Calculated properties

- PbSi2 (space group P3m1, trigonal): MS2 (remark: doubtful: it includes the strain energy of another functional's geometry) ΔHf 0.47 eV/atom
- KZn4As3 (space group P4/mmm, tetragonal): SCAN (remark: doubtful: it includes the strain energy of another functional's geometry) ΔHf -0.33 eV/atom
- Ba2SnTiO6 (space group Amm2, orthorhombic): DFT (PBEsol) ΔHf -2.76 eV/atom
- Co2RuPd2Si5 (space group P4mm, tetragonal): DFT-LDA (remark: doubtful: it includes the strain energy of another functional's geometry) ΔHf -0.45 eV/atom
- BaSrTi2O6 (space group P4mm): r2SCAN+rVV10 ΔHf -3.55 eV/atom
- hexagonal GeSb4Te7: rev-vdW-DF2 ΔHf -0.12 eV/atom [measured: formation enthalpy = -0.11687 eV/atom (layered tetradymite-like, 298 K, silver-saturated, extrapolated from 455-505 K, EMF of galvanic cells)]
- Lu4In4AlGaN10 (space group Pm, monoclinic): DFT (PBEsol) (remark: doubtful) ΔHf -0.77 eV/atom
- Al5P2As3 (space group R3m): DFT (r2SCAN) ΔHf -0.67 eV/atom
- NiFe (space group R-3m, rhombohedral): PET-OMat-S (machine-learned potential) ΔHf -0.01 eV/atom
- LiPdGaCl6 (space group P-31c, trigonal): DFT-LDA (remark: doubtful: it includes the strain energy of another functional's geometry) ΔHf -1.11 eV/atom
- CuFePt3Ni3 (space group P-4m2, tetragonal): DFT (PBE) ΔHf -0.15 eV/atom
- ScAgTi2O6 (space group I-42m, tetragonal): DFT (PBE) ΔHf -2.55 eV/atom
- HfSi3C2Ge2 (space group P3m1): DFT-LDA (remark: doubtful: it includes the strain energy of another functional's geometry) ΔHf 0.06 eV/atom
- LiAuCuAl (space group F-43m, cubic): DFT (PBEsol) ΔHf -0.33 eV/atom
- CeOS (space group F-43m, cubic): DFT (r2SCAN) (remark: doubtful: it includes the strain energy of another functional's geometry) ΔHf -2.40 eV/atom
- ScGaAl6N8 (space group C2/m): MACE-MPA-0 (machine-learned potential) ΔHf -1.13 eV/atom
- Zn6S2Se3Te (space group P3m1, trigonal): DFT (PBEsol) ΔHf -0.63 eV/atom
- TaWNb (space group Amm2): DFT (PBEsol) ΔHf -0.05 eV/atom
- NbSiC2 (space group P6_3mc, hexagonal): DFT (PBE) ΔHf 0.09 eV/atom
- GaAl5Sb3As3 (space group P3m1, trigonal): DFT (PBEsol) ΔHf -0.22 eV/atom
- anti-Ruddlesden-Popper Ba4Sb2O (space group I4/mmm): MACE-MPA-0 (machine-learned potential) ΔHf -1.54 eV/atom
- defect chalcopyrite ZnIn2Te4: AM05 ΔHf -0.32 eV/atom
- Ta2W3Re (space group Cmm2, orthorhombic): MACE-MPA-0 (machine-learned potential) ΔHf -0.04 eV/atom
- VMnAg5 (space group Cm, monoclinic): DFT (PBEsol) (remark: not the ground state) ΔHf 0.30 eV/atom